First-principles data

crystal  space group  functional  mean net atomic charge of Pd from Bader analysis [e]  mean net atomic charge of Ir from Bader analysis [e]  mean net atomic charge of O from Bader analysis [e]
PdIr2O6  P321  r2SCAN  1.48  1.90  -0.88